Simulation summary

one Cd atom on free-standing monolayer 1H-TaS2 with one S vacancy in the upper face by rev-vdW-DF2 (remark: not checked against measurements) => energy barrier for penetration through the sheet from above, measured from the landing site 4.10 eV, through-sheet diffusion barrier from below, starting at the landing site 4.10 eV
corundum (alumina), vacancy-carbon pair (VO–CO), charge state -1, total spin 1/2, approximate point group C1 by HSE06 hybrid DFT => total aluminum spin population 0.58 electrons, total carbon spin population 0.19 electrons, total oxygen spin population 0.23 electrons